hybrid DFT (HSE06) gives the F–Al complex (F(O)–Al(Hf)) in HfO2 (hafnium oxide) (Pca21) (charge +1, spin 1/2, on the O site with 3 Hf at a mean 2.10 Å, about C1 symmetry, nucleus: O with 3 Hf at 2.01 to 2.21 Å, 2.78 Å from the atom with the most spin) (remark: a lower, rearranged state exists; the electron may be partly the host's own) a p-orbital spin population in the atom's PAW sphere of 0.027 electrons.
hybrid DFT (HSE06) gives Pb substituting for Zr in baddeleyite (zirconia) (charge -1, spin 1/2, about C1 symmetry, nucleus: O with 2 Zr at 2.00 to 2.10 Å and 1 Pb at 2.19 Å, 2.19 Å from the atom with the most spin) (remark: this charge is never the stable one) a p-orbital spin population in the atom's PAW sphere of 0.077 electrons.
hybrid DFT (HSE06) predicts that Hf on Al's site next to N on O's site in α-Al2O3 (R-3c) (charge -1, spin 1/2, about C1 symmetry, nucleus: N with 3 Al at 1.82 to 1.92 Å and 1 Hf at 2.05 Å, part of the defect, 2.05 Å from the atom with the most spin) has a p-orbital spin population in the atom's PAW sphere of -0.007 electrons.